First-principles data

## Ru2HfSc2 (space group Cmmm)
r²SCAN results
average Bader volume per Sc atom: 16.5 Å^3
average Bader volume per Hf atom: 12.8 Å^3
average Bader volume per Ru atom: 26.0 Å^3

## RhMgY4 (space group F-43m)
r²SCAN results
average Bader volume per Y atom: 23.4 Å^3
average Bader volume per Mg atom: 30.2 Å^3
average Bader volume per Rh atom: 36.9 Å^3

## GaZnPt (space group P4_2/mmc)
r²SCAN results
average Bader volume per Pt atom: 23.9 Å^3
average Bader volume per Zn atom: 13.4 Å^3
average Bader volume per Ga atom: 14.5 Å^3

## vanadium dioxyfluoride (space group Cc)
r²SCAN results
average Bader volume per V atom: 6.5 Å^3
average Bader volume per O atom: 14.6 Å^3
average Bader volume per F atom: 13.3 Å^3

## WCrAl (space group P3m1)
r²SCAN results
average Bader volume per W atom: 21.8 Å^3
average Bader volume per Cr atom: 12.6 Å^3
average Bader volume per Al atom: 8.5 Å^3

## copper(I) thiocyanate (space group P6_3mc)
r²SCAN results
average Bader volume per Cu atom: 14.0 Å^3
average Bader volume per C atom: 11.7 Å^3
average Bader volume per N atom: 21.3 Å^3
average Bader volume per S atom: 20.9 Å^3

## CaZn11Al (space group C2/m)
r²SCAN results
average Bader volume per Ca atom: 13.7 Å^3
average Bader volume per Zn atom: 16.0 Å^3
average Bader volume per Al atom: 11.6 Å^3

## Sc4PSe3 (space group Cmmm)
r²SCAN results
average Bader volume per Sc atom: 11.2 Å^3
average Bader volume per P atom: 27.7 Å^3
average Bader volume per Se atom: 29.2 Å^3

## CeKI4 (space group C2/m)
r²SCAN+rVV10 results
average Bader volume per K atom: 23.0 Å^3
average Bader volume per Ce atom: 22.5 Å^3
average Bader volume per I atom: 55.4 Å^3

## Mg14AlSb (space group P-6m2)
r²SCAN results
average Bader volume per Mg atom: 12.6 Å^3
average Bader volume per Al atom: 54.2 Å^3
average Bader volume per Sb atom: 50.7 Å^3

## BaCdAs2O7 (space group P-1)
r²SCAN results
average Bader volume per Ba atom: 23.9 Å^3
average Bader volume per Cd atom: 14.7 Å^3
average Bader volume per As atom: 7.8 Å^3
average Bader volume per O atom: 15.3 Å^3

## KEuS2O8 (space group P-1)
r²SCAN results
average Bader volume per K atom: 19.8 Å^3
average Bader volume per Eu atom: 15.0 Å^3
average Bader volume per S atom: 3.4 Å^3
average Bader volume per O atom: 15.4 Å^3